Computed values

Task: estimate the PBEsol result for Ga2NAs [No. 31].
Answer: enthalpy of formation -0.32 eV per atom

Q: What does PET-OMAD-S+D3(BJ) (machine-learned potential) give for 4H-SiC [P63mc] (started as P63mc)?
A: The enthalpy of formation is -0.31 eV per atom.
In the lab, it shows a formation enthalpy of -66.6 kJ/mol (4H).

Task: estimate the PBE+D3(BJ) result for Al4Te2SeS [No. 156].
Answer: enthalpy of formation -0.48 eV per atom

Q: What does revPBE give for W3ZrSi4 [No. 25] (remark: doubtful: it includes the strain energy of another functional's geometry)?
A: The enthalpy of formation is -0.09 eV per atom.

Q: What does SevenNet-0 (machine-learned potential) give for Nb3Ti5 [No. 6]?
A: The enthalpy of formation is 0.02 eV per atom.

Task: estimate the LAK result for RuCo2NiSi8 [C2/m] (remark: doubtful: it includes the strain energy of another functional's geometry).
Answer: enthalpy of formation -0.19 eV per atom

Task: estimate the PBEsol result for Co3Cu [No. 123].
Answer: enthalpy of formation 0.10 eV per atom

Q: What does optB88-vdW give for Sn2Cu3Pd3 [No. 166] (remark: doubtful: it includes the strain energy of another functional's geometry)?
A: The enthalpy of formation is -0.15 eV per atom.

Task: estimate the PBEsol result for ZrN (zirconium(III) nitride) [No. 187].
Answer: enthalpy of formation -1.57 eV per atom
In the lab, ZrN (Fm-3m) shows a formation enthalpy of -87 kcal/mol (298 K).

Q: What does SCAN give for Ge7Si5 [No. 156] (remark: doubtful: it includes the strain energy of another functional's geometry)?
A: The enthalpy of formation is 0.04 eV per atom.

Task: estimate the PBE+U result for FeVNa2O4 [No. 5].
Answer: enthalpy of formation -2.07 eV per atom

Task: estimate the LDA result for Hg2CdSe3 [No. 21].
Answer: enthalpy of formation -0.30 eV per atom

Task: estimate the PBEsol result for AuGa [Pnma].
Answer: enthalpy of formation -0.26 eV per atom

Q: What does PET-OMat-S (machine-learned potential) give for PdSi (palladium monosilicide) [No. 198]?
A: The enthalpy of formation is -0.37 eV per atom.
When PdSi (Pnma) is measured, the formation enthalpy is -57.8 kJ/mol.

Q: What does PBEsol give for HgBe3S2Te2 [P3m1]?
A: The enthalpy of formation is -0.41 eV per atom.

Q: What does PET-OMat-S (machine-learned potential) give for Ba2MgTe3 [P-6]?
A: The enthalpy of formation is -1.17 eV per atom.